First-principles data

Calculations on Cs₂H₂Te (C2/c) with DFT-LDA yield an average electron effective mass of 0.57 mₑ.